Calculations on the manganese germanide Mn12Ge5 in R32 with r²SCAN yield a magnetization of 0.65 T and a spin polarization at the Fermi level of -19 %.
Calculations on the zinc cobalt tantalum oxide Zn2CoTa2O8 in C2/c with r²SCAN+U yield a magnetization of 0.24 T.
With r²SCAN, we obtain for Am2 Br1 O2 in C2/m a magnetization of 1.44 T and a spin polarization at the Fermi level of 100 %.
Calculations on Y8Pd2Au in C2/m with r²SCAN yield a magnetization of 0.029 T and a spin polarization at the Fermi level of -3 %.
With r²SCAN, we obtain for CeNiP in P63/mmc a magnetization of 0.22 T and a spin polarization at the Fermi level of 65 %.
With r²SCAN+rVV10, we obtain for Ag1 Ce1 S1 Te1 in R-3m a magnetization of 0.11 T.
Calculations on the lithium strontium copper fluoride Li4SrCu3F12 in Im-3 with r²SCAN yield a magnetization of 0.17 T.
With r²SCAN, we obtain for Ge1 Mg3 N1 in Pm-3m a magnetization of 0.034 T and a spin polarization at the Fermi level of 22 %.
With r²SCAN, we obtain for intermetallic Ti2Fe4Al3 in P-3m1 a magnetization of 0.10 T and a spin polarization at the Fermi level of 97 %.
With r²SCAN+U, we obtain for Ti3VSb2(PO4)6 in R3 a magnetization of 0.024 T.
With r²SCAN, we obtain for intermetallic La8GaSn2 in C2/m a magnetization of 0.032 T and a spin polarization at the Fermi level of 13 %.
Calculations on the rubidium ruthenium fluoride Rb3RuF6 in P-1 with r²SCAN yield a magnetization of 0.062 T.
With r²SCAN+U, we obtain for the magnesium manganese oxide Mg2Mn3O8 in R-3m a magnetization of 0.79 T.
With r²SCAN+U, we obtain for the cesium lithium neptunium bromide Cs2LiNpBr6 in Fm-3m a magnetization of 0.13 T.
With r²SCAN+U, we obtain for the rubidium strontium chromium oxide RbSrCrO4 in P21/m a magnetization of 0.091 T.
Calculations on C14H12CuN4O4 in C2/c with r²SCAN+rVV10 yield a magnetization of 0.034 T.
Calculations on Cu1 K1 O9 P3 in P1 with r²SCAN yield a magnetization of 0.056 T.
Calculations on the lithium silver fluoride Li6AgF12 in R-3 with r²SCAN yield a magnetization of 0.059 T and a spin polarization at the Fermi level of -100 %.
Calculations on Ca3Y2TaN6 in C2/m with r²SCAN yield a magnetization of 0.025 T and a spin polarization at the Fermi level of -33 %.
With r²SCAN, we obtain for Ta4Fe3 in P6/mmm a magnetization of 0.54 T and a spin polarization at the Fermi level of 23 %.
Calculations on Tl3UNp3S8 in R-3m with r²SCAN+rVV10 yield a magnetization of 0.38 T and a spin polarization at the Fermi level of 100 %.
With r²SCAN, we obtain for the sodium cerium titanium sulfide Na2CeTiS4 in P2/m a magnetization of 0.13 T and a spin polarization at the Fermi level of 100 %.
With r²SCAN, we obtain for W2MnNi9 in P4/mmm a magnetization of 0.59 T and a spin polarization at the Fermi level of 77 %.
With r²SCAN, we obtain for intermetallic Sc5CoAg2 in Pbam a magnetization of 0.005 T and a spin polarization at the Fermi level of 15 %.